Calculated properties

Calculations on the point defect Zn_{Ga} in LaPdGa (P31m, No. 157) (1 in 9) with HSE06 yield an electronic density of states near the Fermi level (within about 0.4 eV) of 0.518 states/eV per atom. With HSE06, we obtain for the neutral point defect V_{In} (next to 9 Ag and 3 In) in Ag5In4 (P-1, No. 2) (36-atom cell) an electronic density of states near the Fermi level (within about 0.4 eV) of 0.290 states/eV per atom. Calculations on the point defect C_{Se} in wurtzite CdSe (P63mc, No. 186) (1 in 18) with r²SCANh yield a calculated E_gap (HOMO-LUMO) of 0.816 eV, a total spin moment per cell of 2 μ_B and a highest spin moment of any atom of 1.008 μ_B. With SG4, we obtain for the (101) Y5CuGa4 surface (P4/mmm, No. 123) (13.7 Å film) (remark: doubtful: it includes the strain energy of another functional's geometry) a specific surface energy of 1.44 J/m2.